First-principles data

r2SCAN run on Ti2CdN in P63/mmc, (0001) surface finished: adsorption energy of H by r2SCAN = -1.52 eV, adsorption energy of OH by r2SCAN = -2.866 eV, adsorption energy of H less that of OH by r2SCAN = 1.35 eV
r2SCANh run on Cu2InBSe4 in I-4 finished: magnetic moment = 0.00 μB/atom